DFT results

We ran PBE+D3(BJ) on TaNbO₂S₂ (Cm) and found that its volume is 15.9 Å³/atom. We ran PBE on IrWO₅ (Amm2) and found that its formation energy is -1.38 eV/atom.